Calculated properties

Compound & Symmetry & Case & Theory & Cell volume per atom [Å^3/atom] \\
\hline
FH2Na3 & I4/mmm & - & DFT-r2SCAN & 13 \\
ordered Cd0.6Hg0.4S0.8Te0.2 & Imm2 & (100) plane strained biaxially by +3% & N12 & 28 \\
B3CHf4 & Pm-3m & - & DFT (LDA) & 13 \\
Cs2PbSe2O8 & R-3m & - & MACE-MPA-0 (machine-learned potential) & 19 \\